| compound | space group | case | theory | remark | result |
|---|---|---|---|---|---|
| Sr5V3O12F | P63/m | Gd on Sr's site, site 6h at 0.01 0.25 0.25 | r²SCAN with HSE06 band edges | further charges may be stable | number of unpaired spins in the +1 charge state (4f electrons not counted) 0.00; number of unpaired spins in the 0 charge state (4f electrons not counted) 1 |
| CuNdS2 | P2_1/c | point defect Nd(i) | r²SCAN with HSE06 band edges | further charges may be stable | number of unpaired spins in the +3 charge state (4f electrons not counted) 0.00; number of unpaired spins in the +2 charge state (4f electrons not counted) 1; number of unpaired spins in the +1 charge state (4f electrons not counted) 0.00 |
| PmPr2Cs3S6 | C2/m | point defect Cs(Pr) | r²SCAN+rVV10 with HSE06 band edges | further charges may be stable | number of unpaired spins in the -1 charge state (4f electrons not counted) 1; number of unpaired spins in the -2 charge state (4f electrons not counted) 0.00 |
| Be2MgS3 | Cc | point defect Ho(Mg) | r²SCAN with HSE06 band edges | further charges may be stable | number of unpaired spins in the +1 charge state (4f electrons not counted) 0.00; number of unpaired spins in the 0 charge state (4f electrons not counted) 1 |
| DyRbO2 | R-3m | point defect Mn(Dy) | r²SCAN with HSE06 band edges | - | number of unpaired spins in the +2 charge state (4f electrons not counted) 2; number of unpaired spins in the +1 charge state (4f electrons not counted) 3; number of unpaired spins in the 0 charge state (4f electrons not counted) 4; number of unpaired spins in the -1 charge state (4f electrons not counted) 5 |
| ZrSnF6 | P2/c | Dy on Sn's site | r²SCAN+rVV10 with HSE06 band edges | - | number of unpaired spins in the +1 charge state (4f electrons not counted) 0.00; number of unpaired spins in the 0 charge state (4f electrons not counted) 1; number of unpaired spins in the -1 charge state (4f electrons not counted) 0.00 |
| ScY3O6 | Ia-3 | point defect Pm(Y) | r²SCAN with HSE06 band edges | - | number of unpaired spins in the 0 charge state (4f electrons not counted) 0.00; number of unpaired spins in the -1 charge state (4f electrons not counted) 1; number of unpaired spins in the -2 charge state (4f electrons not counted) 0.00 |
| ZrSr2O4 | Pbam | point defect Tb(Sr) | r²SCAN with HSE06 band edges | further charges may be stable | number of unpaired spins in the +1 charge state (4f electrons not counted) 0.00; number of unpaired spins in the 0 charge state (4f electrons not counted) 1 |
| TmRbP4O12 | P2_1/c | point defect Mg(Tm) | r²SCAN with HSE06 band edges | further charges may be stable | number of unpaired spins in the 0 charge state (4f electrons not counted) 1; number of unpaired spins in the -1 charge state (4f electrons not counted) 0.00 |